DFT results

[r2SCAN meta-GGA] antiperovskite Sc3InN (Pm-3m), (310) surface: surface energy σ = 1.76 J/m2
[r2SCAN meta-GGA] BaPd5 (No. 191), hydrogen interstitial defect: interstitial hydrogen binding energy = 0.30 eV, V(host + one H atom) − V(host) = 4.2 Å³, change in total cell magnetisation on addition of one hydrogen atom = 0.00 μB